We ran PBEsol+DMFT on Ni7Al (I4/mmm) (-0.75% (100) biaxial strain) and found that its largest lasting moment of a d shell in the paramagnet is 0.276 μB, its largest instantaneous moment of a d shell is 1.039 μB and its mass enhancement of the quasiparticles is 1.942.
When Ta2MoNi (P4/mmm) is calculated with r2SCAN+rVV10, the density of states within about 0.2 eV of the Fermi level is 0.856 states/eV per atom and the mean Fermi velocity is 3.440 10⁵ m/s.